Computed values

r2SCAN with semicore states predicts that an O atom (bonded to 1 Ga and 2 Zn at 1.85 to 2.03 Å) in non-crystalline In–Ga–Zn oxide with [In]:[Ga]:[Zn] = 1:3:6 (pristine structure from quench run 8) (remark: such values missed their lab check; a learned potential made the glass) has a NQCC C_Q for ¹⁷O of 5.63 MHz.
HSE06 on r2SCAN geometries predicts that an In atom (bonded to 4 O; to 5 O without the defect; 3.35 Å from the defect) at interstitial H (charge +1; as a hydroxyl; nearest metals In at 2.6 Å, In at 2.6 Å, Zn at 2.7 Å, In at 2.8 Å and In at 3.3 Å) in non-crystalline In–Ga–Zn oxide with [In]:[Ga]:[Zn] = 10:1:1 (remark: such values missed their lab check, which had only other elements; a learned potential made the glass) has a ¹¹⁵In NQCC (C_Q) of 255 MHz.
r2SCAN with semicore states predicts that an In atom (bonded to 5 O at 2.07 to 2.19 Å) (the lower in coupling of 2 such) in non-crystalline In–Ga–Zn oxide with [In]:[Ga]:[Zn] = 3:2:1 (pristine structure from quench run 6) (remark: such values missed their lab check, which had only other elements; a learned potential made the glass) has a ¹¹⁵In NQCC (C_Q) of 99 MHz.
PBEsol + Landauer transport predicts that Co at the Σ19 (331)[1-10] symmetric tilt grain boundary in fcc Cu (substituting for Cu, 0.9 solute atoms per nm²) (remark: the same calculation in r2SCAN missed its lab check on pure metals' clean boundaries; the solute hardly binds there; the solute's site lies off the boundary plane; what a magnetic solute adds depends strongly on the functional; may not be converged) has a spin-up channel area-specific resistance of 0.513 fΩ m² and a specific resistance, ↓ spin channel only of 0.824 fΩ m².
DFT-r2SCAN gives an excess Rh atom in non-crystalline TiSi2O6 (charge q = +2, EF − E_VBM = Eg/2, mean of the per-cell minimum-energy sites) (remark: not checked against measurements; a learned potential made the glass) a solution energy with bulk rhodium as the reference state of 2.29 eV and a solution energy referenced to the isolated Rh atom of -3.11 eV.
HSE06 on r2SCAN geometries predicts that an In atom (bonded to 5 O and 1 H; to 5 O without the defect; 2.01 Å from the defect) at an O vacancy holding one H (charge -1; as H on metal; the missing O was bonded to 1 In and 2 Ga; nearest metals Ga at 1.6 Å, In at 1.7 Å, Ga at 2.2 Å, Ga at 3.3 Å and In at 3.4 Å) in indium gallium oxide (amorphous, 1 In per 5 Ga) (remark: such values missed their lab check, which had only other elements; a learned potential made the glass; metals trap two of the electrons, and in HSE06 such forms are almost never as stable as charge +1; includes a lasting rearrangement of the glass) has a ¹¹⁵In NQCC (C_Q) of 63 MHz.
r2SCAN on HSE06 geometries predicts that the complex formed by a substitutional silicon impurity at the zirconium site and interstitial oxygen in baddeleyite (ZrO2) (-1 charge state, S = 1/2, symmetry close to C1) (remark: this charge is never the stable one) has a combined contribution of all oxygen atoms to the net spin magnetisation of 1.00 electrons, a combined contribution of all silicon atoms to the net spin magnetisation of 0.01 electrons and a combined contribution of all zirconium atoms to the net spin magnetisation of -0.02 electrons.
HISS + transition-state theory with a kT/h prefactor predicts that an O dangling bond (backed by two Al) near the interface of amorphous Al2O3 on monolayer MoS2 (1.6 Å into the amorphous Al2O3 from interface 1, total charge 0, reaction: O-H + H′2 → O-H′ + HH′) (remark: one path at one site in one model; an end point may not be fully relaxed; the path dips below its start; not checked against measurements) has a log10 of the ZPE-corrected forward rate constant in s⁻¹ at 125 °C of -6.6 and a log10 of the ZPE-corrected forward rate constant in s⁻¹ at 400 °C of 1.6.
DFT-r2SCAN predicts that an isolated [100] wire in vacuum, 0.96 nm in diameter, of Al2Au (space group Fm-3m, cubic) (longitudinal transport at 300 K, one 24-atom Al16Au8 unit per period) (remark: not checked against measurements) has a ballistic conductance at E − EF = -0.2 eV of 6.13 G₀, a ballistic conductance at E − EF = -0.1 eV of 4.57 G₀, a ballistic conductance at E − EF = +0.1 eV of 4.16 G₀ and a ballistic conductance at E − EF = +0.2 eV of 3.04 G₀.
DFT-r2SCAN predicts that BAs (space group F-43m, cubic) ((110) biaxial tension, equal in-plane strains, zero out-of-plane normal stress) has a mean in-plane Cauchy stress at a biaxial strain of 12% of 25.6 GPa, a mean in-plane Cauchy stress at a biaxial strain of 14% of 26.8 GPa, a mean in-plane Cauchy stress at a biaxial strain of 16% of 27.2 GPa, a mean in-plane Cauchy stress at a biaxial strain of 18% of 27.0 GPa and a mean in-plane Cauchy stress at a biaxial strain of 20% of 26.0 GPa.
DFT-r2SCAN gives an O atom (bonded to 4 In; 3.99 Å from the defect) at interstitial H (charge -1; as H on metal; nearest metals In at 1.8 Å, In at 1.9 Å, Zn at 2.6 Å, In at 3.2 Å and Zn at 3.5 Å) in indium zinc oxide (amorphous, 2 In per 1 Zn) (remark: not checked against measurements; a learned potential made the glass; usually not the lowest form at this charge; without the cell's charged background, about 0.2 eV higher per unit of positive charge; with the core hole its sign may differ) an initial-state contribution to the O 1s binding energy shift from the average over O atoms in the defect-free film of 0.26 eV and an initial-state ΔBE(O 1s) vs. the same atom without the defect of -0.08 eV.
r2SCAN+rVV10 gives InMe3 adsorbed on β-Si3N4(0001) with 6.0 Si-H and 6.0 NH per nm² (not dissociated, surface concentration 0.67E14 cm-2) a Bader net charge on the adsorbed molecule or its fragments of -0.05 e and a change in vacuum level on adsorption of 0.34 eV.
DD-PBE0 gives oxygen vacancy in 3:1:2 amorphous In-Hf-Zn oxide (In:Hf:Zn cation ratio) (Fermi energy at EC, chemical potential set by ½O2) (remark: a learned potential made the glass; not checked against measurements) a σ(E_f) over sites, q = +2 of 0.62 eV.
HSE06 on r2SCAN geometries predicts that an O atom (neighbours Ga at 1.93 Å (which has 4 O), Ga at 1.94 Å (4 O), In at 2.33 Å (5 O), In at 2.41 Å (5 O); 2.8 Å from the defect) at an O vacancy (charge +2; the missing O was bonded to 3 Ga; nearest metals Ga at 1.7 Å, Ga at 2.3 Å, Ga at 2.3 Å, Ga at 3.4 Å and Ga at 3.6 Å) in non-crystalline In–Ga–Zn oxide with [In]:[Ga]:[Zn] = 1:4:1 (remark: such values missed their lab check; a learned potential made the glass; the sign means little, as η is near 1) has a NQCC C_Q for ¹⁷O of 2.17 MHz and an electric-field-gradient (EFG) asymmetry η of 0.97.
HSE06 on r2SCAN geometries gives an O atom (bonded to 2 In and 1 Ga; 2.88 Å from the defect) at an O vacancy holding one H (charge +1; as H on metal; the missing O was bonded to 2 In and 2 Ga; nearest metals Ga at 1.9 Å, In at 2.1 Å, In at 2.3 Å, Ga at 2.5 Å and Ga at 3.7 Å) in indium gallium oxide (amorphous, 1 In per 2 Ga) (remark: such values missed their lab check; a learned potential made the glass; the structure isn't a minimum in HSE06) a NQCC C_Q for ¹⁷O of 5.84 MHz.
r2SCAN+rVV10//rev-vdW-DF2 gives the reaction N2H4* → 2 NH2* on Rh(211) precovered with 9.4 NH per nm² (1.07 nm² cell) (remark: the same calculation in rev-vdW-DF2 missed its lab check on clean surfaces' barriers; the barrier may be too high, as the path starts above the reactants' lowest state; the layer rearranges into a higher form than its reference, and a lower one may exist; the slab's lower magnetic state isn't used) a forward barrier Ea,fwd, referenced to the adsorbed reactant of 0.96 eV, a reverse activation energy relative to the separately adsorbed products of 2.61 eV and a ΔETS relative to the clean surface (gas-phase reference for both) of 1.56 eV.
harmonic transition-state theory on rev-vdW-DF2 gives the reaction AlH3(N(CH3)3)* → AlH3* + N(CH3)3* on Al-terminated NiAl(100) (remark: this method missed its lab check on barriers) a lg(k_fwd/s⁻¹) at 200 °C of 3.9, a lg(k_fwd/s⁻¹) at 300 °C of 5.7, a lg(k_fwd/s⁻¹) at 400 °C of 7.0, a log10 kb (s⁻¹ per site, unit coverages) at 300 °C of 6.7 and a log10 γ at 300 °C, γ = reaction probability per gas-surface collision of 0.0.
r2SCAN+rVV10 gives a single Si adatom on clean InAs(110) (remark: this method missed its lab check on barriers; a lower site may have been missed; the adatom is metastable, as it's lower once it enters or rearranges the surface) an adatom migration barrier for hopping in the most favourable direction of 0.614 eV and a ΔE_hop, second easiest direction of 1.017 eV.
RPBE on r2SCAN+rVV10 geometries predicts that a shorted capacitor of wurtzite Al0.86B0.14N (0001) between Pt(111) electrodes (8 cation planes thick, ordered alloy with zigzag chains of the rarer cation, fcc Pt strained to fit the film, abrupt single-domain model) (remark: not checked against measurements; an electrode reconstructed) has a normal component of the electric field within the film (negative if directed against the polarisation) of -0.2 MV/cm.
DFT-r2SCAN gives an O atom (neighbours Zn at 1.86 Å (which has 3 O), In at 2.06 Å (5 O), In at 2.22 Å (6 O); 3.01 Å from the defect) at an O vacancy with one H 2.7 Å away (charge 0; as H on metal; the missing O was bonded to 2 In and 1 Zn; the metals nearest to the vacant site are In at 1.7 Å, Zn at 2.1 Å, In at 2.2 Å, In at 3.1 Å and Zn at 3.7 Å) in indium zinc oxide (amorphous, 1 In per 1 Zn) (remark: not checked against measurements; a learned potential made the glass; this form is never the stable one in HSE06) a ¹⁷O isotropic hfcc of -13.1 MHz, a ¹⁷O hyperfine principal value (smallest in magnitude) of -7.3 MHz, a principal ¹⁷O hyperfine coupling constant of intermediate magnitude of -7.3 MHz and a ¹⁷O hyperfine tensor eigenvalue of greatest magnitude of -24.8 MHz.
rev-vdW-DF2 gives Si diffusing outward at the Nb(110) surface (1.6 Si atoms/nm² coverage, out of the favoured site 2.15 to 4.3 Å below the surface into the favoured surface site) (remark: not checked against measurements; metastable, as a structure with a displaced host atom lies lower; a lower route may have been missed; the saddle leads to a state with a displaced host atom; not the effective barrier, as the route passes a lower minimum that would trap the atom) an energy of the saddle point relative to the starting site, without zero-point energy of 1.17 eV.
DFT-r2SCAN gives a substitutional nitrogen impurity at the oxygen site in zircon-type HfSiO4 (total magnetic moment 0 μB for q = +1 and 1 μB for q = 0) (remark: one charge is never the lowest (negative U); the same atoms are lower as another defect; the spin is unsure; a lower electronic state was found; such energies were too low in their lab check) a vertical emission energy for radiative electron capture at charge state +1 of 1.01 eV and a Franck-Condon photoionization energy for hole release from charge +1 of 4.99 eV.
DFT-r2SCAN predicts that a Ga atom (bonded to 5 O; 3.26 Å from the defect) at interstitial H (charge +1; as a hydroxyl; nearest metals Ga at 2.5 Å, Ga at 2.6 Å, Ga at 2.6 Å, Ga at 2.7 Å and Ga at 3.3 Å) in gallium zinc oxide (amorphous, 5 Ga per 1 Zn) (remark: such values missed their lab check; a learned potential made the glass; includes a lasting rearrangement of the glass) has a ⁷¹Ga QCC (C_Q) of -16.1 MHz and an electric-field-gradient (EFG) asymmetry η of 0.56.
r2SCAN+rVV10 predicts that the reaction Si-O + H2S → Si-SH + H-O of one molecule with one Si-O bond in amorphous SiOCN with 11% H (modelled as Si40O40N18C10H14) (at one 1.61 Å bond picked as typical, with the attacked Si bonded to 2 O, 1 N and 1 C, and the leaving O to 2 Si at an angle of 152° to the bond, in the product) (remark: the glass is a bond-switching model; the attacked bond doesn't fully break) has a Bader atomic charge Q of the attacked silicon centre of 2.97 e, a Bader charge on the leaving O atom of -1.56 e, a partial charge (Bader) on the molecule's S of -0.62 e and a partial charge (Bader) on the transferred H of 0.69 e.